First-principles data

Fe2Pd8Ir (space group C2/m) by r2SCAN → average distance from the Ir site to its 12 nearest neighbors 2.765 angstrom
Ir2W (space group C2/m) by r2SCAN → average distance from the Ir site to its 12 nearest neighbors 2.747 angstrom
Ir2Co3Si5 (space group C2/m) by r2SCAN → average distance from the Ir site to its 12 nearest neighbors 2.601 angstrom
Ni3Ag2IrCu9 (space group Cm) by PBEsol → average distance from the Ir site to its 12 nearest neighbors 2.620 angstrom
Cu6Ir (space group C2/m) by PBEsol → average distance from the Ir site to its 12 nearest neighbors 2.585 angstrom